cubic yttrium oxide (Ia-3), Vac(O)–Hf(Y), charge 0, spin 1/2, on the Y site with 6 O at a mean 2.28 Å, about C1 symmetry, nucleus: Y with 5 O at 2.24 to 2.35 Å, with the most spin by HSE06 (remark: hardly checked against measurements for such a metal; the orbital term is left out, and may be large; the isotropic part lacks core polarization) → isotropic part of the ⁸⁹Y hyperfine tensor -25.6 MHz, anisotropic ⁸⁹Y hyperfine parameter b (A∥ = a + 2b) -4.17 MHz
A-type lanthanum oxide, Y(La) center, charge +1, spin 1/2, about C1 symmetry, nucleus: Y with 7 O at 2.19 to 2.92 Å, part of the defect, 2.92 Å from the atom with the most spin by PBEsol on HSE06 geometries (remark: the isotropic part lacks core polarization) → isotropic part of the ⁸⁹Y hyperfine tensor 3.81 MHz, anisotropic ⁸⁹Y hyperfine parameter b (A∥ = a + 2b) -0.51 MHz